Q: What does DFT (r2SCAN) give for rhombohedral Y₂N (yttrium nitride) in R3̄m?
A: The volume per atom is 21.0 Å3/atom.